DFT results

HSE06 on r²SCAN geometries gives Cd_Ga at the (0001) I1 stacking fault in GaN (gallium nitride) [#186] (charge -1) (remark: not checked against measurements) a dopant segregation energy at the site closest to the fault plane, taken from the side of the polar fault with the lower dopant energy, negative values meaning segregation is favored of 0.058 eV and a minimum segregation energy over sites near the planar fault, for the side of the polar fault on which the defect has the lower energy, negative if bound to the fault of -0.005 eV. PBEsol on rescaled r²SCAN geometries (VASP) predicts that Ru-site Rh at the (111) ISF in Ru (ruthenium) [#225] (remark: not checked against measurements) has a ΔE_seg (site adjacent to the fault plane, nearest position, negative = segregation favored) of 0.201 eV and a minimum segregation energy among sites near the fault, negative if attractive of -0.019 eV.